Simulation summary

ZrTi2 [Cmcm]; DFT (r2SCAN); nearest neighbours (Ti–Ti): 2.88 Å; nearest neighbours (Zr–Ti): 2.97 Å
C13H12N2O [P-1]; r2SCAN+rVV10; nearest neighbours (H–N): 1.03 Å; nearest neighbours (C–H): 1.08 Å; nearest neighbours (C–O): 1.23 Å; nearest neighbours (C–N): 1.33 Å; nearest neighbours (C–C): 1.38 Å
BiFeIrO6 [P-31c]; r2SCAN+U; nearest neighbours (Ir–O): 1.97 Å; nearest neighbours (Fe–O): 2.08 Å; nearest neighbours (Bi–O): 2.18 Å
TlTh2(PO4)3 [C2/c]; DFT (r2SCAN); nearest neighbours (P–O): 1.52 Å; nearest neighbours (Th–O): 2.35 Å; nearest neighbours (Tl–O): 2.85 Å
C12H8O2N4 [C2/m]; r2SCAN+rVV10; nearest neighbours (C–H): 1.07 Å; nearest neighbours (C–O): 1.23 Å; nearest neighbours (C–N): 1.32 Å; nearest neighbours (C–C): 1.35 Å; nearest neighbours (N–N): 1.37 Å
YMgZn3 [Cmcm]; DFT (r2SCAN); nearest neighbours (Zn–Zn): 2.53 Å; nearest neighbours (Mg–Zn): 2.81 Å; nearest neighbours (Y–Zn): 3.06 Å
Ag2Ga [Cmc21]; DFT (r2SCAN); nearest neighbours (Ag–Ga): 2.67 Å
La2AgZn4Al3 [P-4m2]; DFT (r2SCAN); nearest neighbours (Zn–Al): 2.51 Å; nearest neighbours (Ag–Zn): 2.61 Å; nearest neighbours (La–Al): 3.32 Å